{"formula": "Mg2TiO4", "sg": "P4122", "case": "Bi substituting for Mg (6-fold site), 1 in 8", "xc": "HSE06", "computed energy of the lowest unoccupied state relative to the highest occupied state [eV]": 1.687, "total spin moment ms of the cell [Bohr magnetons]": 1, "highest spin magnetic moment among all atomic sites [Bohr magnetons]": 0.824}
{"formula": "tetragonal CaSr4S5", "sg": "I4/mmm", "case": "neutral H interstitial defect, 30-atom cell", "xc": "HSE06", "computed energy of the lowest unoccupied state relative to the highest occupied state [eV]": 1.450, "total spin moment ms of the cell [Bohr magnetons]": 1, "highest spin magnetic moment among all atomic sites [Bohr magnetons]": 0.511}
{"formula": "tetragonal GaInN2", "sg": "P-4m2", "case": "O incorporated on the N sublattice (next to 4 In), 1 in 16", "xc": "WC", "computed energy of the lowest unoccupied state relative to the highest occupied state [eV]": 0.000}
{"formula": "monoclinic AlGa5N4As2", "sg": "Cm", "xc": "optB88-vdW", "computed energy of the lowest unoccupied state relative to the highest occupied state [eV]": 0.000}
{"formula": "orthorhombic Al4NP3", "sg": "Amm2", "case": "neutral vacancy on the Al sublattice (next to 4 P), 32-atom cell", "xc": "optB88-vdW", "computed energy of the lowest unoccupied state relative to the highest occupied state [eV]": 0.000}
{"formula": "Mg3VO4", "sg": "Pm-3m", "case": "Mo substituting for V, 1 in 4", "xc": "DD-RSH-CAM", "computed energy of the lowest unoccupied state relative to the highest occupied state [eV]": 1.543, "total spin moment ms of the cell [Bohr magnetons]": 1, "highest spin magnetic moment among all atomic sites [Bohr magnetons]": 2.677}
{"formula": "hexagonal GaInO3", "case": "P incorporated on the Ga sublattice, 25% P", "xc": "LDA", "computed energy of the lowest unoccupied state relative to the highest occupied state [eV]": 0.000}
{"formula": "rhombohedral IrSr4O6", "sg": "R-3c", "case": "Cl incorporated on the O sublattice, 8.33% Cl", "xc": "r2SCAN", "remark": "doubtful: the cells may differ in a second way, such as a distortion that only some of them made, so their differences needn't come from the stated change", "computed energy of the lowest unoccupied state relative to the highest occupied state [eV]": 0.211}
{"formula": "β-arsenic telluride", "case": "Pb incorporated on the Te sublattice (3-fold site), 1 in 21", "xc": "r2SCAN+D3(BJ)", "computed energy of the lowest unoccupied state relative to the highest occupied state [eV]": 0.000}
{"formula": "triclinic Sn2Ge2SSe7", "sg": "P1", "case": "Cl incorporated on the Se sublattice (site 6 of 7), 1 in 14", "xc": "r2SCAN+D3(BJ)", "computed energy of the lowest unoccupied state relative to the highest occupied state [eV]": 0.000}
{"formula": "monoclinic lithium hydrogen selenide", "sg": "Cc", "case": "As incorporated on the Se sublattice, 1 in 24", "xc": "vdW-DF2", "computed energy of the lowest unoccupied state relative to the highest occupied state [eV]": 0.814}
{"formula": "tetragonal Zn2Hg2Se3Te", "sg": "P-4m2", "case": "neutral H interstitial defect, 32-atom cell", "xc": "LDA", "computed energy of the lowest unoccupied state relative to the highest occupied state [eV]": 0.000}